Calculated properties

With r2SCAN, we obtain for SrHfAs₂O₈ (C2/m) (remark: has imaginary modes) a most negative phonon frequency of -54 cm-1, an upper limit of the phonon spectrum of 972 cm-1 and a highest longitudinal-optic mode frequency at the Brillouin zone centre of 956 cm-1. Calculations on LaInO₃ (lanthanum indate) (R-3c) with r2SCAN (remark: has imaginary modes) yield a most negative phonon frequency of -80 cm-1 and an upper limit of the phonon spectrum of 647 cm-1. With r²SCAN+rVV10, we obtain for MnCaBaTe₃ (Cmcm) (remark: has imaginary modes) a most negative phonon frequency of -11 cm-1, an upper limit of the phonon spectrum of 225 cm-1 and a highest longitudinal-optic mode frequency at the Brillouin zone centre of 225 cm-1. With r2SCAN, we obtain for ScBi₃O₆ (P2₁/c) (remark: has imaginary modes) a most negative phonon frequency of -27 cm-1, an upper limit of the phonon spectrum of 596 cm-1 and a highest longitudinal-optic mode frequency at the Brillouin zone centre of 596 cm-1.